Computed values

[harmonic transition-state theory on optB88-vdW//rev-vdW-DF2] reaction MoO2(acac)2* + O* → MoO2(acac)* + CH3C(O)2CHC(CH3)O* on Mo(111), acac: acetylacetonate (remark: the same calculation in rev-vdW-DF2 missed its lab check on barriers; the saddle is only one stage's, and another may be higher; the barrier may be too low, as DFT didn't follow the whole path; DFT didn't follow the whole path): log10 of the site-normalized forward rate constant in s⁻¹ at unit coverages, 200 °C = -0.6, log10 of the site-normalized forward rate constant in s⁻¹ at unit coverages, 300 °C = 1.7, log10 of the site-normalized forward rate constant in s⁻¹ at unit coverages, 400 °C = 3.3, base-10 logarithm of the per-site reverse rate constant in s⁻¹ at 300 °C and unit coverages = -1.4
[harmonic transition-state theory on optB88-vdW//rev-vdW-DF2] H-transfer step from adsorbed RuHF4 to the Ru(0001) surface, RuHF4* → RuF4* + H* (remark: the same calculation in rev-vdW-DF2 missed its lab check on barriers; further bonds break past the saddle): decadic logarithm of the forward rate coefficient in s⁻¹ at 200 °C = 11.9, decadic logarithm of the forward rate coefficient in s⁻¹ at 300 °C = 12.2, decadic logarithm of the forward rate coefficient in s⁻¹ at 400 °C = 12.4, base-10 logarithm of the per-site reverse rate constant in s⁻¹ at 300 °C and unit coverages = 8.1